Computed values

Within r²SCAN+D3(BJ), a neutral Ni interstitial in RhNi3Se8 (space group P-3m1) (36-atom cell, from the pure elements) is found to have an energy of formation of -0.2 eV.

A neutral Zn-on-Cu antisite in Ca3Cu2Zn2Sb4 (space group P-3m1) (44-atom cell, from the pure elements) was studied in r²SCAN, where its energy of formation equals 0.6 eV.

Within MS1, a neutral copper antisite on the rhodium site (Cu_Rh) (next to 1 Cu, 8 Hf and 5 Rh) in tetragonal Hf-Rh-Cu compound Hf5Rh4Cu (space group P4/mmm) (40-atom simulation cell, with respect to the elemental phases) (remark: doubtful: it includes the strain energy of another functional's geometry) is found to have an energy of formation of 1.4 eV.

Within GGA-PBEsol, neutral interstitial helium (He_i) in trigonal Y2HfP3 (yttrium hafnium phosphide) (space group P-3m1) (24-atom simulation cell, with respect to the elemental phases) is found to have an energy of formation of 2.2 eV.

Within HSE, the neutral calcium vacancy (V_Ca) in tetragonal CaCu4Si3 (calcium copper silicide) (space group P4/mmm) (32-atom simulation cell, with respect to the elemental phases) (remark: doubtful: it includes the strain energy of another functional's geometry) is found to have an energy of formation of 3.9 eV.

Within PET-OMat-S (machine-learned potential), the neutral magnesium vacancy (V_Mg) in tetragonal SrMgGaGe2 (strontium magnesium gallium germanide) (space group I-4m2) (25-atom simulation cell, with respect to the elemental phases) is found to have an energy of formation of 1.0 eV.

The neutral molybdenum vacancy (V_Mo) (site 1 of 2) in a sheet of MoReS4 (molybdenum rhenium sulfide) (36-atom simulation cell, with respect to the elemental phases) was studied in DFT-LDA (remark: doubtful: it includes the strain energy of another functional's geometry), where its energy of formation equals 4.8 eV.

Within HSE, a neutral W vacancy in W3Ni2N (space group P4132) (24-atom cell, from the pure elements) (remark: doubtful: it includes the strain energy of another functional's geometry) is found to have an energy of formation of 2.6 eV.

A neutral Ca vacancy in CaHf3N4 (space group P63/mmc) (48-atom cell, from the pure elements) was studied in r²SCAN, where its energy of formation equals 1.8 eV.

Within HSE, the neutral selenium vacancy (V_Se) (site 1 of 3) in triclinic Pb2Cd2SSe3 (space group P1) (32-atom simulation cell, with respect to the elemental phases) is found to have an energy of formation of 2.6 eV.

Neutral interstitial hydrogen (H_i) in monoclinic NbWMo2C2 (niobium tungsten molybdenum carbide) (space group P21) (24-atom simulation cell, with respect to the elemental phases) was studied in r²SCAN, where its energy of formation equals 0.2 eV.

Within GGA-PBEsol, a neutral N vacancy (site 4 of 4) in Zr8CN7 (space group P4/mmm) (32-atom cell, from the pure elements) is found to have an energy of formation of 3.4 eV.

The neutral silicon vacancy (V_Si) (site 6 of 7) in monoclinic TaSi7C8 (space group Cm) (32-atom simulation cell, with respect to the elemental phases) was studied in WC (remark: doubtful: it includes the strain energy of another functional's geometry), where its energy of formation equals 5.8 eV.

The neutral gallium vacancy (V_Ga) in hexagonal La-Rh-Ga compound LaRh3Ga2 (space group P6/mmm) (36-atom simulation cell, with respect to the elemental phases) was studied in BEEF-vdW (remark: doubtful: it includes the strain energy of another functional's geometry), where its energy of formation equals 2.2 eV.

The neutral tungsten vacancy (V_W) (next to 8 Pt and 4 W) in orthorhombic W-Pt compound WPt (space group Amm2) (in the platinum-rich limit, using a cell of 36 atoms) was studied in GGA-PBEsol, where its energy of formation equals 2.7 eV.

Within BEEF-vdW, a neutral platinum antisite on the vanadium site (Pt_V) in orthorhombic V-Ru-Co-Pt compound VRuCoPt (space group Pmmm) (32-atom simulation cell, with respect to the elemental phases) (remark: doubtful: it includes the strain energy of another functional's geometry) is found to have an energy of formation of 2.1 eV.